Calculated properties

With r²SCAN+rVV10, we obtain for one triplet O2 molecule in Zr2Al2O7 with an amorphous structure (site of lowest insertion energy in one supercell, nearest atom of the unperturbed glass 2.56 Å from its center, tightest contact O–Al 2.24 Å) (remark: not checked against measurements; a learned potential made the glass; the search can miss sites where the gas takes an electron or reacts) a solution energy (from the free gas, negative if bound) of 0.74 eV and a zero-point correction to the solution energy of 0.06 eV.

With r²SCAN+rVV10, we obtain for the reaction O-H* + TiCl4 → O-TiCl3* + HCl (first ligand exchange) on hydroxylated bixbyite Y2O3(111) with 3.1×10¹⁴ cm⁻² bridging OH groups (A = 1.94 nm² per surface cell) (remark: not checked against measurements) an adsorption energy before reaction (negative if bound) of -3.20 eV, a reaction energy (from the separated reactants to the separated products, at the best site found) of -1.97 eV and a reaction energy (from the separated reactants to the adsorbed products, before desorption) of -2.38 eV.

Calculations on the point defect Ru_Ti in tetragonal strontium titanate (charge -1, spin 1/2, about C4h symmetry) with r²SCAN on HSE06 geometries (remark: some of the distortion may be the host's own) yield a net spin on all the O atoms of 0.26 electrons, a net spin on all the Ru atoms of 0.78 electrons, a net spin on all the Sr atoms of 0.00 electrons and a net spin on all the Ti atoms of -0.04 electrons.

With HSE06, we obtain for the (H_i–In_Hf) defect complex in monoclinic hafnium oxide (charge +1, spin 1/2, about C1 symmetry, nucleus: O with 3 Hf at 2.17 to 2.27 Å and 1 In at 2.19 Å, 2.61 Å from the atom with the most spin) a principal ¹⁷O hyperfine value (smallest in size) of 2.15 MHz, a principal ¹⁷O hyperfine value (middle in size) of 2.53 MHz, a principal ¹⁷O hyperfine value (largest in size) of -10.3 MHz and a core-polarization part of the isotropic ¹⁷O hyperfine coupling of 3.44 MHz.

Calculations on the point defect Ag_Sb in monoclinic BiSbTe3 [P2/m] (ordered alloy) with DD-RSH-CAM (remark: a further charge may be stable; this method missed its lab check) yield a highest stable charge of 0.00 e and a lowest stable charge of -2 e.

With binary-encounter-Bethe (BEB) theory on G0W0 levels//ωB97X-D3(BJ), we obtain for gaseous GeMe3(SMe) (name: (methanethiolato)trimethylgermane) (remark: not checked against measurements) a total electron-impact ionization cross section at 70 eV of 20.9 Å², a total electron-impact ionization cross section at 100 eV of 19.8 Å², a total electron-impact ionization cross section at 200 eV of 15.1 Å², a total electron-impact ionization cross section at 500 eV of 8.54 Å² and a total electron-impact ionization cross section at 1000 eV of 5.11 Å².

Calculations on the reaction Si-O + HCl → Si-Cl + H-O of one molecule with one Si-O bond in HfSiO4 with an amorphous structure (site-averaged over 3 representative bonds) with PBE0-D3(BJ) on r²SCAN+rVV10 geometries (remark: the same calculation in r2SCAN+rVV10 missed its lab check on reaction energies; a learned potential made the glass; the search is unsure in glasses with a metal; many such bonds gave no path; at some sites the attacked bond doesn't fully break) yield a reaction energy (from the free gas and the empty glass, negative if favourable) of 1.14 eV.

With r²SCAN+rVV10, we obtain for the band of the Si-O stretch of OH bonded to Si (mixed with the bend of OH bonded to Si; motion of the slab's own bonds; the lower in wavenumber of 2 such; 2 modes per cell) at the reacting site after the step O-HfBr3* + H2O → O-HfBr2(OH)* + HBr (earlier: HfBr4 binds at O-H and loses Br as HBr) on hydroxylated (101) face of α-cristobalite SiO2 with 4.9 OH nm⁻² present as single silanols (in-plane cell area of 1.6 nm²) (remark: not checked against measurements; the product may have lower forms) an infrared intensity (per cell, field normal to the surface) of 200 km/mol.

Calculations on an O atom (bonded to 1 In and 3 Zn; 3.05 Å from the defect) at an O vacancy holding two H (charge +2; as one H on metal and a hydroxyl; the missing O was bonded to 4 Zn; nearest metals Zn at 1.9 Å, Zn at 1.9 Å, Zn at 2.1 Å, Zn at 3.2 Å and Zn at 3.4 Å) in a-In-Zn-O (cation ratio In:Zn = 1:3) with r2SCAN (remark: not checked against measurements; a learned potential made the glass; without the cell's charged background, about 0.2 eV higher per unit of positive charge; with the core hole its sign may differ) yield an initial-state O 1s binding-energy shift (relative to its element's mean in the defect-free film) of -0.06 eV and an initial-state O 1s binding-energy shift (relative to the same atom without the defect) of -0.07 eV.

Calculations on He trapped at a vacancy in Ta [Im-3m] (He next to 14 Ta) with r2SCAN (remark: rough, from a coarse k-mesh) yield a relaxation volume of -3.5 Å³.

With PBEsol ΔSCF on r²SCAN+rVV10 geometries, we obtain for an N atom (in C4H13HfN2O; bonded to 2 C and Hf) of the adsorbed product of the step O-Hf(NMe2)3* + H2O → O-Hf(NMe2)2(OH)* + HNMe2 (earlier: Hf(NMe2)4 binds at O-H and loses NMe2 as HNMe2) on amorphous InGaZnO4 with 6.9 OH per nm² (coverage 0.86 per nm²) (remark: not checked against measurements; one small patch, and a learned potential made the glass; the surface is metastable, as it has a lower form; the product may have lower forms) a core-level N 1s binding-energy shift (relative to N bonded to 2 C and Hf in gaseous Hf(NMe2)4) of -0.45 eV.

With rev-vdW-DF2, we obtain for SiH2CH3* on NbSi2(10-12) (Si-terminated) with 16.9 Nb per nm² pre-adsorbed (in-plane cell area 1.53 nm²) (remark: the surface itself rearranges; the layer rearranges into a lower form than its reference; an adsorbed state may be short-lived; the layer is metastable) a shortest bond from adsorbate C to surface Nb of 2.69 Å, a shortest bond from adsorbate H to surface Nb of 1.97 Å, a shortest bond from adsorbate Si to surface Nb of 2.56 Å, a longest C-H bond length within the adsorbate of 1.13 Å, a C-Si bond length within the adsorbate of 1.94 Å and a longest Si-H bond length within the adsorbate of 1.75 Å.

With r²SCAN+rVV10, we obtain for a shorted capacitor of polar (Pca21) Hf0.5Zr0.5O2 (001) between W(110) electrodes (8 cation planes thick, ordered alloy, bcc W strained to fit the film, abrupt single-domain model, polarization counted from cubic fluorite, with 1/2 N added for each outermost cation at its top interface, polarized toward the top interface) (remark: not checked against measurements) a shift of the top interface's electron barrier from the stoichiometric interface's of -0.08 eV.

Calculations on the gas-phase ligand exchange W(CH3)3F3 + Al(CH3)3 → W(CH3)4F2 + Al(CH3)2F with PW6B95-D3(BJ)//ωB97X-D3(BJ) (remark: not checked against measurements) yield a transition-state enthalpy at 298 K (relative to the separated reactants, singlet path, step 1 of 2) of -53.7 kJ/mol.

Calculations on a slab model of the orthorhombic Pca21 Hf0.5Zr0.5O2 (111) surface (free-standing, 5 cation layers) (slab with 4 additional O per side in a 45 Å² cell forming surface peroxide, c as the polar axis, Hf planes alternating with Zr planes) with r²SCAN+rVV10 (remark: the same calculation in HSE06 missed its lab check; the k-mesh can miss a band edge) yield an ionisation energy (from the bulk band edge, polarization's positive face) of 7.50 eV and an ionisation energy (from the bulk band edge, polarization's negative face) of 8.63 eV.

With r²SCAN+rVV10, we obtain for OH adsorbed on hydroxylated MgO(111), with 13.1 bridging OH per nm² (coverage 1.09 per nm², intact) (remark: the gap nearly closes, so it's sensitive to the cell and method) a shortest hydrogen bond (O-H···O, from the surface's H to the acceptor) of 1.80 Å and a largest change in O-H bond length on adsorption of -0.011 Å.